DFT results

carborundum (P6₃mc, No. 186), 4H, compression ∥ [0001], uniaxial stress condition by r2SCAN (remark: past the first instability in r2SCAN) → (V − V0)/V0 at 24% strain in compression -14.5 %, (V − V0)/V0 at 26% strain in compression -14.8 %, (V − V0)/V0 at 28% strain in compression -14.8 %, (V − V0)/V0 at 30% strain in compression -14.4 %
hexagonal gallium mononitride, magnesium incorporated on the gallium sublattice (Mg_Ga), defect charge 0, electron spin 1/2, point symmetry ~C1 by PBEsol on HSE06 geometries (remark: may not be the lowest state of this charge; the cell is far too small for this state; not a gapped ground state in this method) → net unpaired spin on all gallium atoms combined 0.01 electrons, net unpaired spin on all magnesium atoms combined 0.00 electrons, net unpaired spin on all nitrogen atoms combined 0.99 electrons
reaction WCl₆(g) + 7 SiHCl₃(g) → WSi₂(s) + 5 SiCl₄(g) + 7 HCl(g) by r²SCAN+rVV10//rev-vdW-DF2 (remark: this method missed its lab check, putting depositions too far uphill) → ΔE_elec of reaction 0.94 eV, Gibbs free energy change at 200 °C for gaseous reactants and products each at 1 bar -1.29 eV, Gibbs free energy change at 300 °C for gaseous reactants and products each at 1 bar -1.72 eV, Gibbs free energy change at 400 °C for gaseous reactants and products each at 1 bar -2.16 eV
gas-phase dissociation GeF4(SMe2) → GeF3(SMe2) + F by PBE0-D3(BJ)//ωB97X-D3(BJ) (remark: not checked against measurements) → dissociation energy at 0 K 4.85 eV